Relaxed structures from a DFT study of atomic Cl adsorbed on Al/Rh-terminated RhAl(110) precovered with 4.9 I per nm²

They can include metastable forms and reference structures, such as a clean host or a free molecule. Learned potentials proposed many of the starting structures, and made any amorphous part.

A slab (Al32ClI5Rh32), relaxed in rev-vdW-DF2 with the first 32 atoms held:
70
Lattice="10.3569 0 0 -3.4523 9.7646 0 0 0 22.5" pbc="T T F"
Rh 0.863 1.221 6
Al 3.452 1.221 6
Rh 6.042 1.221 6
Al 8.631 1.221 6
Al 0 3.662 6
Rh 2.589 3.662 6
Al 5.178 3.662 6
Rh 7.768 3.662 6
Rh -0.863 6.103 6
Al 1.726 6.103 6
Rh 4.315 6.103 6
Al 6.905 6.103 6
Al -1.726 8.544 6
Rh 0.863 8.544 6
Al 3.452 8.544 6
Rh 6.042 8.544 6
Al 0 0 8.114
Rh 2.589 0 8.114
Al 5.178 0 8.114
Rh 7.768 0 8.114
Rh -0.863 2.441 8.114
Al 1.726 2.441 8.114
Rh 4.315 2.441 8.114
Al 6.905 2.441 8.114
Al -1.726 4.882 8.114
Rh 0.863 4.882 8.114
Al 3.452 4.882 8.114
Rh 6.042 4.882 8.114
Rh -2.589 7.324 8.114
Al 0 7.324 8.114
Rh 2.589 7.324 8.114
Al 5.179 7.324 8.114
Rh 0.87 1.222 10.196
Al 3.453 1.211 10.243
Rh 6.04 1.22 10.212
Al 8.634 1.224 10.223
Al 0.002 3.653 10.248
Rh 2.591 3.654 10.206
Rh 7.766 3.661 10.21
Rh -0.857 6.085 10.188
Al 1.743 6.096 10.24
Rh 4.324 6.101 10.207
Al 6.911 6.1 10.238
Al -1.717 8.539 10.206
Rh 0.878 8.548 10.196
Al 3.458 8.547 10.239
Rh 6.046 8.538 10.188
Al 5.18 3.656 10.261
Rh -2.502 7.309 12.218
Rh 2.685 7.289 12.238
Rh -0.832 9.678 12.222
Rh 4.406 9.75 12.233
Rh -0.823 2.38 12.253
Rh 4.353 2.353 12.279
Rh 0.931 4.822 12.26
Rh 6.136 4.86 12.275
Al 0.061 7.268 12.329
Al 6.882 2.45 12.425
Al 3.494 4.856 12.408
Al 5.228 7.328 12.445
Al -3.425 9.75 12.37
Al 1.74 2.41 12.475
Al -1.689 4.868 12.471
Al 1.749 9.739 12.509
Cl 1.99 8.456 14.427
I 8.237 1.428 14.64
I -2.12 8.729 14.62
I 3.295 2.413 14.816
I -0.085 5.109 14.797
I 5.426 5.796 14.783

A slab (Al32ClI5Rh32), relaxed in rev-vdW-DF2 with the first 32 atoms held:
70
Lattice="10.3569 0 0 -3.4523 9.7646 0 0 0 22.5" pbc="T T F"
Rh 0.863 1.221 6
Al 3.452 1.221 6
Rh 6.042 1.221 6
Al 8.631 1.221 6
Al 0 3.662 6
Rh 2.589 3.662 6
Al 5.178 3.662 6
Rh 7.768 3.662 6
Rh -0.863 6.103 6
Al 1.726 6.103 6
Rh 4.315 6.103 6
Al 6.905 6.103 6
Al -1.726 8.544 6
Rh 0.863 8.544 6
Al 3.452 8.544 6
Rh 6.042 8.544 6
Al 0 0 8.114
Rh 2.589 0 8.114
Al 5.178 0 8.114
Rh 7.768 0 8.114
Rh -0.863 2.441 8.114
Al 1.726 2.441 8.114
Rh 4.315 2.441 8.114
Al 6.905 2.441 8.114
Al -1.726 4.882 8.114
Rh 0.863 4.882 8.114
Al 3.452 4.882 8.114
Rh 6.042 4.882 8.114
Rh -2.589 7.324 8.114
Al 0 7.324 8.114
Rh 2.589 7.324 8.114
Al 5.179 7.324 8.114
Rh 0.857 1.238 10.187
Al 3.446 1.223 10.237
Rh 6.033 1.223 10.207
Al 8.614 1.227 10.24
Al -0.002 3.671 10.247
Rh 2.591 3.663 10.21
Rh 7.765 3.67 10.206
Rh -0.87 6.101 10.196
Al 1.722 6.099 10.223
Rh 4.316 6.104 10.212
Al 6.904 6.113 10.242
Al -1.735 8.549 10.206
Al 3.446 8.541 10.239
Rh 6.026 8.541 10.197
Rh 0.858 8.55 10.188
Al 5.176 3.667 10.26
Rh 2.502 0.014 12.217
Rh 7.672 0.035 12.238
Rh 2.498 7.338 12.233
Rh -2.62 7.41 12.222
Al 10.296 0.057 12.332
Rh 4.22 2.463 12.275
Rh 9.425 2.502 12.258
Rh 0.823 4.944 12.252
Rh 6.003 4.971 12.277
Al 6.863 2.469 12.409
Al 3.475 4.875 12.424
Al -0.028 7.339 12.371
Al 1.676 9.76 12.445
Al 1.688 2.456 12.467
Al 8.617 4.913 12.474
Al 5.156 7.349 12.512
Cl 4.906 8.624 14.428
I 2.117 5.888 14.64
I -1.336 8.358 14.621
I 4.927 1.523 14.783
I 0.077 2.206 14.794
I 7.058 4.911 14.814

A slab (Al32ClI5Rh32), relaxed in rev-vdW-DF2 with the first 32 atoms held:
70
Lattice="10.3569 0 0 -3.4523 9.7646 0 0 0 22.5" pbc="T T F"
Rh 0.863 1.221 6
Al 3.452 1.221 6
Rh 6.042 1.221 6
Al 8.631 1.221 6
Al 0 3.662 6
Rh 2.589 3.662 6
Al 5.178 3.662 6
Rh 7.768 3.662 6
Rh -0.863 6.103 6
Al 1.726 6.103 6
Rh 4.315 6.103 6
Al 6.905 6.103 6
Al -1.726 8.544 6
Rh 0.863 8.544 6
Al 3.452 8.544 6
Rh 6.042 8.544 6
Al 0 0 8.114
Rh 2.589 0 8.114
Al 5.178 0 8.114
Rh 7.768 0 8.114
Rh -0.863 2.441 8.114
Al 1.726 2.441 8.114
Rh 4.315 2.441 8.114
Al 6.905 2.441 8.114
Al -1.726 4.882 8.114
Rh 0.863 4.882 8.114
Al 3.452 4.882 8.114
Rh 6.042 4.882 8.114
Rh -2.589 7.324 8.114
Al 0 7.324 8.114
Rh 2.589 7.324 8.114
Al 5.179 7.324 8.114
Rh 0.856 1.23 10.19
Al 3.44 1.218 10.24
Rh 6.023 1.222 10.185
Al 8.622 1.231 10.207
Al -0.009 3.667 10.242
Rh 2.582 3.662 10.204
Al 5.165 3.67 10.244
Rh 7.763 3.678 10.191
Rh -0.864 6.106 10.209
Rh 4.315 6.11 10.214
Al 6.902 6.114 10.244
Al -1.733 8.547 10.227
Rh 0.858 8.545 10.212
Rh 6.028 8.543 10.199
Al 3.449 8.55 10.241
Al 1.726 6.113 10.255
Rh 2.496 0.028 12.245
Rh 7.724 0.101 12.214
Rh 9.412 2.455 12.229
Rh 7.717 7.395 12.248
Rh 4.229 2.459 12.255
Al 6.829 2.498 12.34
Rh 0.778 4.919 12.269
Rh 5.986 4.946 12.257
Rh 2.534 7.419 12.262
Al 10.325 0.018 12.367
Al 3.418 4.888 12.399
Al 0.01 7.322 12.431
Al 5.149 0.026 12.464
Al 1.677 2.459 12.451
Al 8.604 4.9 12.47
Al 5.162 7.352 12.517
Cl 3.856 7.249 14.437
I 8.966 0.977 14.62
I -1.388 8.302 14.638
I 4.771 1.484 14.794
I 1.452 4.129 14.799
I 7.083 4.77 14.795

A slab (Al32ClI5Rh32), relaxed in rev-vdW-DF2 with the first 32 atoms held:
70
Lattice="10.3569 0 0 -3.4523 9.7646 0 0 0 22.5" pbc="T T F"
Rh 0.863 1.221 6
Al 3.452 1.221 6
Rh 6.042 1.221 6
Al 8.631 1.221 6
Al 0 3.662 6
Rh 2.589 3.662 6
Al 5.178 3.662 6
Rh 7.768 3.662 6
Rh -0.863 6.103 6
Al 1.726 6.103 6
Rh 4.315 6.103 6
Al 6.905 6.103 6
Al -1.726 8.544 6
Rh 0.863 8.544 6
Al 3.452 8.544 6
Rh 6.042 8.544 6
Al 0 0 8.114
Rh 2.589 0 8.114
Al 5.178 0 8.114
Rh 7.768 0 8.114
Rh -0.863 2.441 8.114
Al 1.726 2.441 8.114
Rh 4.315 2.441 8.114
Al 6.905 2.441 8.114
Al -1.726 4.882 8.114
Rh 0.863 4.882 8.114
Al 3.452 4.882 8.114
Rh 6.042 4.882 8.114
Rh -2.589 7.324 8.114
Al 0 7.324 8.114
Rh 2.589 7.324 8.114
Al 5.179 7.324 8.114
Rh 0.864 1.212 10.201
Rh 6.039 1.219 10.206
Al 8.631 1.209 10.242
Rh 7.779 3.643 10.189
Al 0.014 3.652 10.243
Rh 2.598 3.664 10.201
Al 5.191 3.665 10.237
Rh -0.842 6.098 10.188
Al 1.738 6.106 10.241
Rh 4.321 6.101 10.206
Al 6.912 6.098 10.214
Al -1.725 8.532 10.236
Rh 0.864 8.547 10.206
Al 3.454 8.543 10.227
Rh 6.045 8.54 10.206
Al 3.455 1.218 10.254
Rh 6.148 4.847 12.206
Rh -2.52 7.24 12.204
Rh 2.666 7.306 12.243
Rh 4.356 9.697 12.244
Rh -0.801 2.368 12.257
Rh 4.4 2.43 12.267
Rh 0.952 4.847 12.256
Rh -0.826 9.688 12.267
Al 5.153 0.018 12.427
Al 1.762 2.416 12.384
Al 6.932 2.414 12.447
Al -1.648 4.828 12.354
Al 0.037 7.306 12.444
Al 5.194 7.312 12.428
Al 3.484 4.88 12.454
Al -3.442 9.736 12.455
Cl 6.237 6.551 14.329
I 3.057 8.816 14.639
I 8.416 2.611 14.778
I 4.014 3.432 14.795
I 0.324 5.834 14.774
I -1.906 9.681 14.793

A slab (Al32ClI5Rh32), relaxed in rev-vdW-DF2 with the first 32 atoms held:
70
Lattice="10.3569 0 0 -3.4523 9.7646 0 0 0 22.5" pbc="T T F"
Rh 0.863 1.221 6
Al 3.452 1.221 6
Rh 6.042 1.221 6
Al 8.631 1.221 6
Al 0 3.662 6
Rh 2.589 3.662 6
Al 5.178 3.662 6
Rh 7.768 3.662 6
Rh -0.863 6.103 6
Al 1.726 6.103 6
Rh 4.315 6.103 6
Al 6.905 6.103 6
Al -1.726 8.544 6
Rh 0.863 8.544 6
Al 3.452 8.544 6
Rh 6.042 8.544 6
Al 0 0 8.114
Rh 2.589 0 8.114
Al 5.178 0 8.114
Rh 7.768 0 8.114
Rh -0.863 2.441 8.114
Al 1.726 2.441 8.114
Rh 4.315 2.441 8.114
Al 6.905 2.441 8.114
Al -1.726 4.882 8.114
Rh 0.863 4.882 8.114
Al 3.452 4.882 8.114
Rh 6.042 4.882 8.114
Rh -2.589 7.324 8.114
Al 0 7.324 8.114
Rh 2.589 7.324 8.114
Al 5.179 7.324 8.114
Rh 0.866 1.224 10.207
Rh 6.043 1.221 10.194
Al 8.625 1.217 10.236
Rh 2.587 3.658 10.207
Al 5.176 3.655 10.226
Rh 7.77 3.655 10.19
Rh -0.856 6.103 10.19
Al 1.728 6.11 10.236
Rh 4.319 6.102 10.195
Al 6.918 6.093 10.232
Al -1.721 8.549 10.226
Rh 0.863 8.542 10.194
Al 3.455 8.542 10.226
Rh 6.044 8.541 10.195
Al 3.438 1.231 10.296
Al 0.015 3.651 10.253
Rh -0.819 2.381 12.249
Rh 6.078 4.821 12.238
Rh 0.935 4.861 12.249
Rh -2.52 7.309 12.238
Rh 2.609 7.368 12.245
Rh 4.28 9.732 12.245
Rh 4.395 2.461 12.284
Rh -0.855 9.683 12.284
Al 5.134 0.031 12.385
Al 10.331 0.013 12.365
Al -1.716 4.875 12.379
Al 3.432 4.903 12.365
Al 5.275 7.255 12.357
Al 6.947 2.416 12.458
Al 0.038 7.292 12.458
Al 1.759 2.418 12.838
I 4.869 4.104 14.601
I 3.952 8.191 14.615
I -2.247 8.689 14.601
I 8.474 2.424 14.786
I 0.54 5.85 14.785
Cl 1.825 2.372 15.039

A slab (Al32I5Rh32), relaxed in rev-vdW-DF2 with the first 32 atoms held:
69
Lattice="10.3569 0 0 -3.4523 9.7646 0 0 0 22.5" pbc="T T F"
Rh 0.863 1.221 6
Al 3.452 1.221 6
Rh 6.042 1.221 6
Al 8.631 1.221 6
Al 0 3.662 6
Rh 2.589 3.662 6
Al 5.178 3.662 6
Rh 7.768 3.662 6
Rh -0.863 6.103 6
Al 1.726 6.103 6
Rh 4.315 6.103 6
Al 6.905 6.103 6
Al -1.726 8.544 6
Rh 0.863 8.544 6
Al 3.452 8.544 6
Rh 6.042 8.544 6
Al 0 0 8.114
Rh 2.589 0 8.114
Al 5.178 0 8.114
Rh 7.768 0 8.114
Rh -0.863 2.441 8.114
Al 1.726 2.441 8.114
Rh 4.315 2.441 8.114
Al 6.905 2.441 8.114
Al -1.726 4.882 8.114
Rh 0.863 4.882 8.114
Al 3.452 4.882 8.114
Rh 6.042 4.882 8.114
Rh -2.589 7.324 8.114
Al 0 7.324 8.114
Rh 2.589 7.324 8.114
Al 5.179 7.324 8.114
Rh 0.856 1.228 10.18
Al 3.447 1.216 10.241
Rh 6.031 1.216 10.201
Al 8.622 1.226 10.222
Rh 2.591 3.664 10.197
Rh 7.768 3.673 10.201
Rh -0.866 6.101 10.208
Al 1.725 6.103 10.238
Rh 4.314 6.101 10.197
Al 6.907 6.109 10.24
Al -1.729 8.546 10.224
Rh 0.864 8.548 10.208
Rh 6.032 8.549 10.18
Al -0.006 3.67 10.27
Al 5.172 3.666 10.257
Al 3.442 8.546 10.269
Rh 2.514 0.021 12.243
Rh 7.722 7.386 12.243
Rh 7.755 0.071 12.27
Rh 4.226 2.445 12.277
Rh 9.422 2.428 12.27
Al 6.833 2.491 12.334
Rh 0.848 4.944 12.292
Rh 6.007 4.964 12.277
Rh 2.526 7.317 12.292
Al 10.346 0.007 12.361
Al 1.663 2.474 12.365
Al 3.486 4.858 12.42
Al -0.028 7.343 12.368
Al 5.127 7.371 12.364
Al -1.706 4.871 12.489
Al 1.743 9.749 12.489
I -1.411 8.319 14.638
I 8.945 0.996 14.653
I 2.064 5.863 14.67
I 4.71 1.513 14.818
I 7.047 4.817 14.818
